DFT results

Within RPBE ΔSCF on r2SCAN+rVV10 geometries, a surface Cu atom (bonded to H and 9 Cu, and to Ge of the adsorbate; 0.1 Å above the adsorbate-free surface's top heavy atom; one of 2 alike) beside intact adsorbed GeH2 on clean Cu(111) (surface coverage 1.14 nm⁻²) (remark: its lab check passed, but had no case like this; at best metastable, as a reacted form is lower) is found to have a Cu 2p3/2 binding energy (referenced to the Fermi level, calibrated to one measured line) of 932.96 eV and a Cu 2p3/2 core-level shift with respect to the substrate line of 0.15 eV.